DFT results

| Crystal | Symmetry | System | Functional | Remark | Result |
|---|---|---|---|---|---|
| monoclinic NbTi₂N₃ | C2/m, #12 | - | DFT-r2SCAN | doubtful: it includes the strain energy of another functional's geometry | formation energy -1.66 eV per atom |
| CuAu-ordered AlGaAs₂ | - | uniaxial strain ε = +2% along [001] | PET-OMat-S (machine-learned potential) | - | lowest optical phonon at the zone centre (negative if imaginary) 87.29 cm⁻¹ |